Calculated properties

1. orthorhombic ordered Cd0.5Zn0.5O [Pmn2_1, orthorhombic]: r²SCAN lowest q = 0 optical phonon frequency ν_opt (minus sign if imaginary) 57.55 cm^-1, average κ_L at room temperature 9.559 W/mK, mean κ_lat of the monoisotopic crystal at room temperature 9.854 W/mK
2. cubic ordered ScRhTe0.75S0.25 [P-43m, cubic]: r2SCAN+D3(BJ)-ATM calculated band-gap energy 0.4 eV
3. akimotoite (MgSiO3) [R-3], +2.25% shear strain between [11-20] and [0001]: HSE06+BSE BSE refractive index at 589 nm 1.790; vs experiment: unstrained MgSiO3 (enstatite): refractive index 1.66 (at 589 nm, single listed value)
4. tetragonal Ti2Rh [I4/mmm, tetragonal]: GGA-PBEsol bulk modulus B_0 177 GPa
5. tetragonal ordered Zr0.5Ti0.5TaGe [I4mm, tetragonal]: PBEsol+DMFT maximum dynamically screened moment of a d shell in the paramagnetic state 0.067 Bohr magnetons, maximum instantaneous local moment of a d shell 1.620 Bohr magnetons, quasi-particle mass in units of the bare band mass 1.060
6. rhombohedral ZrOHI [R-3m, rhombohedral], at p = 2 GPa: HSE06+D3(BJ) lowest q = 0 optical phonon frequency ν_opt (minus sign if imaginary) 66.13 cm^-1
7. pyrite PtN2, under uniaxial strain of -0.75% in the [001] direction: MACE-MPA-0 (machine-learned potential) volume per atom 10 Å³ per atom
8. MgCd2Zn2Te5 [Imm2]: r²SCAN (remark: without LO-TO splitting) highest phonon wavenumber at q = 0 (without LO–TO splitting) 284 cm^-1
9. cubic MgScNiCu [F-43m, cubic]: MACE-MPA-0 (machine-learned potential) longitudinal wave velocity of the polycrystalline aggregate 4.934 km/s, isotropic aggregate V_S 2.598 km/s, Debye temperature Θ_D from the average sound velocity 344.6 K
10. orthorhombic ordered KTa0.5Nb0.5O3 [Imm2, orthorhombic], (010) biaxial strain, ε = +2%: N12 mean clamped-ion dielectric constant 4.864, static refractive index n(0) averaged over directions 2.205; vs experiment: KTa0.5Nb0.5O3 (alloy): refractive index 2.275 (film, at 488 nm)
11. orthorhombic Mo5Al [Cmmm, orthorhombic]: PET-OMat-S (machine-learned potential) Hill-averaged shear modulus G_H 74.15 GPa, VRH-averaged elastic modulus E 199.9 GPa, ν (Hill average) 0.348, longitudinal wave velocity of the polycrystalline aggregate 5.939 km/s, isotropic aggregate V_S 2.869 km/s, Debye temperature Θ_D from the average sound velocity 384.5 K
12. orthorhombic YSc2InN4 [Cmmm, orthorhombic]: sX-LDA volume per atom 12 Å³ per atom